Calculated properties

| Formula | Space group | Case | Method | Remark | Result |
|---|---|---|---|---|---|
| monoclinic CaCoS2O8 | C2/m, #12 | neutral oxygen vacancy (VO) (site 2 of 3), 36-atom cell | PBEsol+DMFT | - | largest long-lived d-shell local moment in the paramagnetic state 2.881 μ_B; maximum instantaneous local moment of a d shell 2.903 μ_B |
| hexagonal Fe2Ga2S5 | P63/mmc, #194 | 2D sheet, 1 layer | DFT-LDA | not the ground state | net magnetic moment μ 0.77 Bohr magnetons per atom |